the dissociative attachment of a free electron to InClI2 (gas phase, products InClI⁻ and I) was studied in r2SCAN-D4//ωB97X-D3(BJ) (remark: not checked against measurements), where its thermochemical threshold energy at 0 K equals -0.66 eV.
an unsupported (100) nanosheet comprising 6 cationic layers of orthorhombic Pca21-Hf0.5Zr0.5O2 (polar axis c, Hf and Zr in alternate planes, 1×2 cell, bare, doped with 2 Gd for Hf and 1 O vacancy per 51 Å² cell, dopants in the second cation layer at the face with the lower vacuum level before doping) was studied in one-shot HSE06 on r2SCAN+rVV10 orbitals and geometries (remark: not checked against measurements; the doped film is only metastable; the k-mesh can miss a band edge; 4f levels left out), where its ionisation energy (face with the higher vacuum level before doping) equals 8.36 eV, its ionisation energy (face with the lower vacuum level before doping) equals 7.77 eV, its electron affinity (face with the higher vacuum level before doping) equals 3.46 eV, its electron affinity (face with the lower vacuum level before doping) equals 2.88 eV and its computed band gap (counting any surface states) equals 4.9 eV.
Within r2SCAN + Landauer transport, the W/Ti2ON/W sandwich with bcc (110) leads and ~10 Å of melt-quenched Ti2ON (the lowest in energy of 3 small samples, listed from the bottom up, close-packed rows parallel) (remark: this method missed its lab check on sharp joins of pure metals; a learned potential made the glass; the film has reacted with the leads) is found to have a specific resistance of one spin channel alone (spin up) of 12.3 fΩ m² and a specific resistance of one spin channel alone (spin down) of 13.0 fΩ m².
Within ωB97M(2)//PBE0-D3(BJ), the gas-phase reaction Ta(NtBu)(NH2)3 → Ta(NtBu)(NH2)2 + NH2 (remark: not checked against measurements) is found to have a bond dissociation enthalpy at 298 K of 430.9 kJ/mol.
The reaction Hf(NO3)4 → HfN4O12* (with its ring open) at a full inhibitor layer of (dimethylamino)trimethylsilane (bound by SiMe3(NMe2) → SiC5H14N* + ½ H2; 2.0 per nm²) on bare W(110) (1.48 nm² cell, gas at 10 Pa) was studied in transition-state theory on optB88-vdW//r2SCAN+rVV10 (remark: not checked against measurements; an upper limit; the inhibitors move aside, over an unknown barrier; with estimated vibrations), where its log10 of the reaction probability per collision (250 °C) equals 0.0.
Within optB86b-vdW, a parallel bilayer of SnS2 on H-MoTe2 midway between AbA BcA and AbA CaB stacking (sites lettered from the bottom, anions in capitals, strained to a common lattice) (remark: not checked against measurements; rough, as the gap is nearly or fully closed) is found to have an electrostatic potential step (vacuum above minus below) of -195.5 mV.
the BHI2/Cu(111) adsorption system was studied in optB88-vdW//rev-vdW-DF2 (remark: the same calculation in rev-vdW-DF2 missed its lab check on binding energies; some starts fell apart, so it may be short-lived), where its harmonic free energy of adsorption at 10 Pa (200 °C) equals 0.57 eV, its harmonic free energy of adsorption at 10 Pa (300 °C) equals 0.82 eV and its harmonic free energy of adsorption at 10 Pa (400 °C) equals 1.06 eV.
the gas-phase reaction Nb(NMe2)5 + NH3 → Nb(NH2)(NMe2)4 + HNMe2 was studied in ωB97M-V//PBE0-D3(BJ) (remark: not checked against measurements; the barrier from the reactants' complex may be much higher), where its activation enthalpy at 298 K (one step, from separated reactants) equals 27.9 kJ/mol, its Gibbs energy of activation at 298 K and 1 bar (one step, from separated reactants) equals 78 kJ/mol, its Gibbs energy of activation at 500 K and 1 bar (one step, from separated reactants) equals 112 kJ/mol and its Gibbs energy of activation at 700 K and 1 bar (one step, from separated reactants) equals 145 kJ/mol.
The band of the bend of OH bonded to two Hf (the higher in wavenumber of 2 such; 3 modes per cell) on hydroxyl-terminated monoclinic HfO2(-111) with 2.3 terminal and 2.3 bridged OH per nm² (1.3 nm² cell) was studied in r2SCAN+rVV10 (remark: such values missed their lab check in r2SCAN+rVV10), where its harmonic wavenumber (intensity-weighted mean) equals 1088 cm-1 and its harmonic wavenumber with D in place of H equals 789 cm-1.
the gas-phase dissociative ionization e⁻ + Si(NEt2)(OMe)3 → Si(NEt2)(OMe)2⁺ + OCH3 + 2 e⁻ was studied in r2SCAN-D4//ωB97X-D3(BJ) (remark: not checked against measurements), where its thermochemical threshold energy at 0 K equals 10.52 eV.
Se substitutional at the S site of freestanding single-layer GaS was studied in hybrid DFT (HSE06) (remark: such sites, shapes and spins missed their lab check), where its net spin moment (charge -2) equals 0.0 μB, its distance from the Se atom to its nearest neighbour, Ga (charge -2) equals 2.45 Å and its Bader charge of the Se atom (charge -2) equals -0.78 e.
Within r2SCAN+rVV10//rev-vdW-DF2, the reaction Ru(C2H5)Cp(CO)2* → Ru(C2H4)Cp(CO)2* + H* on Ru(0001) precovered with 5.0 O per nm² (1.59 nm² cell) (remark: the same calculation in rev-vdW-DF2 missed its lab check on clean surfaces' barriers) is found to have an activation barrier from the adsorbed reactant of 0.80 eV, an energy of the transition state relative to the gas-phase reactant of -1.80 eV and an energy of the transition state less that on the clean surface, both relative to the gas of 0.80 eV.
2H-MoSe2 (space group P63/mmc) doped with 2.0×10²¹ cm⁻³ niobium occupying 12.5% of the molybdenum sites (bulk layered crystal, periodic array of neutral dopants, at the undoped r2SCAN+rVV10 lattice, no spin-orbit coupling) was studied in r2SCAN on r2SCAN+rVV10 geometries (remark: not checked against measurements), where its Fermi level below the valence band edge (undoped host with as many holes in rigid bands) equals 0.466 eV and its density of states at the Fermi level (undoped host with as many holes in rigid bands) equals 1.3e+22 per eV per cm³.
the Ir(001)/P4mm-BaTiO3(001)/Ir(001) junction in short circuit (17 cation planes thick, ending in BaO, fcc Ir strained to fit the film, abrupt single-domain model) was studied in r2SCAN+rVV10 (remark: not checked against measurements), where its out-of-plane strain in the film's middle (relative to the bulk at the same in-plane lattice) equals 0.9 % and its mean out-of-plane polar cation-anion offset in the bulk equals 0.14 Å.
Within RPBE//r2SCAN+rVV10, the reaction Mo(PhEt)2 → Mo(PhEt)* + PhEt* (Mo(PhEt)2 = bis(ethylbenzene)molybdenum) on bare Pt(111) (1.07 nm² cell) (remark: not checked against measurements; a structure isn't fully relaxed; its electronic state is in doubt) is found to have a reaction energy (from the separated reactants to the adsorbed products) of -0.87 eV.
an isolated neutral K–Au atom pair (lowest electronic state found) was studied in scalar-relativistic r2SCAN, where its energy of the next electron configuration found above the lowest (0.3 Å apart) equals 0.83 eV, its energy of the next electron configuration found above the lowest (0.35 Å apart) equals 0.33 eV, its energy of the next electron configuration found above the lowest (0.4 Å apart) equals 0.64 eV, its energy of the next electron configuration found above the lowest (0.5 Å apart) equals 0.03 eV and its energy of the next electron configuration found above the lowest (0.6 Å apart) equals 0.23 eV.
Within LAK on r2SCAN geometries, an O atom (bonded to 3 Ga and 1 Zn; 2.77 Å from the defect) at an O vacancy holding one H (charge -1; as H on metal; the missing O was bonded to 1 In and 2 Ga; nearest metals Ga at 1.5 Å, In at 1.6 Å, Ga at 2.3 Å, Ga at 3.3 Å and Zn at 3.6 Å) in amorphous In-Ga-Zn oxide (In:Ga:Zn = 1:4:1) (remark: such values missed their lab check; a learned potential made the glass; metals trap two of the electrons, and in HSE06 such forms are almost never as stable as charge +1) is found to have a quadrupole coupling C_Q of ¹⁷O of -3.24 MHz.
Pca2_1 ZrO2:(Y,Sc) with 3.12% Y and 3.12% Sc on the cation sublattice and 1.56% charge-compensating V_O on the O sublattice (stress-free, one quasi-random Zr30YScO63 cell, single domain, axis 1 the long one and 3 along the polarization as counted from fluorite) was studied in DFT (PBEsol) (remark: not checked against measurements), where its piezoelectric constant d33 equals -2.3 pm/V, its piezoelectric constant d31 equals -1.7 pm/V, its piezoelectric constant d32 equals -2.8 pm/V, its piezoelectric constant d15 equals -2.6 pm/V, its piezoelectric constant d24 equals 10.1 pm/V and its piezoelectric constant d33,f of a clamped film (along c) equals -3.79 pm/V.
Within rev-vdW-DF2, FeSi-type cobalt monosilicide is found to have a volume of 11 Å³/atom.
Within LC-ωPBE-D3(BJ)/SMD//B3LYP-D4 with no outer waters, the aqueous conversion of [VO2(H2O)4]⁺ and C4H6O6 into [VO2(C4H6O6)(H2O)3]⁺ and H2O (ligand, in any protonation state: L-tartrate) (remark: not checked against measurements, and ωB97M-V/SMD's mean absolute error on binding constants is 8.1 log units) is found to have a log10 of the equilibrium constant at 25 °C of -4.3.
Substitutional In on the Ga site (In_Ga) in CuAu-ordered Ga0.5Al0.5As (an ordered alloy) was studied in DD-RSH-CAM, where its only stable charge equals 0.00 e.
Within r2SCAN+rVV10, the etch step (*N)3Si(NH2) + HF(g) → (*N)3SiF + NH3(g) (HF replacing NH2, with a neighbouring group of the surface as the proton's relay) on (10-10) surface of β-Si3N4 terminated by NH2 (4.5 nm⁻²) and NH (4.5 nm⁻²) (1.32 nm² cell) is found to have a change in the cell's outward dipole (after the step, with any gaseous product gone, from the surface before the step) of -0.15 e Å.
Within r2SCAN-D4//ωB97X-D3(BJ), the gas-phase dissociative electron attachment e⁻ + POI → PI⁻ + O (remark: not checked against measurements) is found to have a thermochemical threshold energy at 0 K of 4.88 eV.
A surface Co atom (bonded to 7 Si, and to I of the adsorbate; 0.4 Å below the adsorbate-free surface's top heavy atom) beside intact adsorbed SiH2I2 on (111)-oriented CoSi2 with a bare surface ending in the atomic planes Si, Co, Si (coverage 0.91 per nm²) was studied in RPBE ΔSCF on r2SCAN+rVV10 geometries (remark: its lab check passed, but had no case like this; its calibration, in a metal, may not carry over; at best metastable, as a reacted form is lower), where its core-level Co 2p3/2 binding energy (from the Fermi level, calibrated to one measured line) equals 778.26 eV.